Computed values

cubic Zr₃NbN₄ (Pm-3m, #221); PET-OMAD-S (machine-learned potential); bulk modulus B 255 GPa
hexagonal KCdP (P-6m2, #187); PBEsol; C33 38.45 GPa; C44 10.82 GPa; νH 0.254; longitudinal sound speed in the polycrystalline material 4.040 km s⁻¹; transverse wave speed cT in a polycrystalline solid 2.320 km s⁻¹; ΘD (elastic) 254.2 K